According to r²SCAN+D3(BJ), C22H24Se4 [P-1] has a hole effective mass (harmonic mean over directions) of 1.880 m₀.
At the OFR2 level, Li2CdGeSe2Te2 [Fmm2, No. 42] (remark: doubtful) shows a hole effective mass (harmonic mean over directions) of 0.772 m₀.
According to r²SCAN, TlCdSbBr6 [P312, No. 149] has a hole effective mass (harmonic mean over directions) of 1.719 m₀, a G_H of 5.48 GPa, a Young's modulus (Voigt–Reuss–Hill average) of 14.80 GPa, an elastic stiffness constant C11 of 31.00 GPa and an elastic stiffness constant C12 of 18.29 GPa.
According to optB88-vdW, InAlO3 [R3c, No. 161] (-0.5% biaxial strain in the (0001) plane) has a hole effective mass (harmonic mean over directions) of 2.479 m₀.
At the r²SCAN+D3(BJ) level, CAuClSe [Cmcm, No. 63] (-1.5% biaxial strain in the (010) plane) shows a hole effective mass (harmonic mean over directions) of 1.126 m₀.
According to HSE, RuAuF6 [R-3m, No. 166] (remark: doubtful) has a hole effective mass (harmonic mean over directions) of 1.940 m₀.
According to GGA-PBEsol, CaGaAsO [P6_3mc, No. 186] (+0.75% shear strain between [0001] and [1-100]) has a hole effective mass (harmonic mean over directions) of 0.210 m₀, an E(ε) − E(0) of 0.100 meV atom⁻¹ and a shear stress of 0.230 GPa.
At the BEEF-vdW level, PbCa3S4 [Cmmm, No. 65] shows a hole effective mass (harmonic mean over directions) of 0.723 m₀.
According to GGA-PBEsol, TlAsP2S6 [P21] has a hole effective mass (harmonic mean over directions) of 1.552 m₀.
At the TASK level, LiCdInSe3 [Cm, No. 8] (+1% biaxial strain in the (010) plane) (remark: doubtful) shows a hole effective mass (harmonic mean over directions) of 0.612 m₀.
According to r²SCAN, tetragonal SiS2 [I-42d] (at 1.5 GPa) has a hole effective mass (harmonic mean over directions) of 1.043 m₀.
According to GGA-PBEsol, Ba4SbTe2F [I4/mmm, No. 139] (remark: doubtful: the gap is so narrow that the bands may be inverted) has a hole effective mass (harmonic mean over directions) of 0.250 m₀.
According to r²SCAN, Al2TiO5 [Pnnm, No. 58] (on the lattice of Al2SiO5) has a hole effective mass (harmonic mean over directions) of 2.703 m₀.
At the HSE level, NaCdI3 [R-3, No. 148] (remark: doubtful) shows a hole effective mass (harmonic mean over directions) of 0.989 m₀.
At the GGA-PBEsol level, cubic ScPb2TaO6 [Fm-3m] (at 12 GPa) shows a hole effective mass (harmonic mean over directions) of 0.416 m₀.
According to r²SCAN, ZrSi2GeO8 [Cm, No. 8] has a hole effective mass (harmonic mean over directions) of 2.545 m₀.
At the r²SCAN level, YGaCO [P63mc] shows a hole effective mass (harmonic mean over directions) of 0.470 m₀ and a median ħω of optical transitions of 5.855 eV.
According to DFT-LDA, C2H6Zn [P21/c] (remark: doubtful) has a hole effective mass (harmonic mean over directions) of 2.034 m₀.
According to DFT-LDA, C10H24Cu2N4O8 [P-1, No. 2] (remark: not the ground state; doubtful) has a hole effective mass (harmonic mean over directions) of 3.634 m₀.
At the WC level, GeSe2 [P3_121, No. 152] shows a hole effective mass (harmonic mean over directions) of 0.631 m₀.
At the vdW-DF-C09 level, KLiCrO4 [I-4] (+1% biaxial strain in the (001) plane) (remark: doubtful) shows a hole effective mass (harmonic mean over directions) of 5.958 m₀.
At the GGA-PBEsol level, CsRbMg2Bi2 [P4mm, No. 99] shows a hole effective mass (harmonic mean over directions) of 0.387 m₀.
At the r²SCAN level, Na3ClBr2 [P-3m1] shows a hole effective mass (harmonic mean over directions) of 1.178 m₀, a G_H of 14.54 GPa, a Young's modulus (Voigt–Reuss–Hill average) of 36.27 GPa, an elastic stiffness constant C11 of 42.27 GPa and an elastic stiffness constant C12 of 13.47 GPa.
Experiment gives TiO2 (anatase, I41/amd) a hole mass of 0.8 m_e (298 K). According to TASK, brookite (TiO2) has a hole effective mass (harmonic mean over directions) of 1.502 m₀ and a median ħω of optical transitions of 6.415 eV.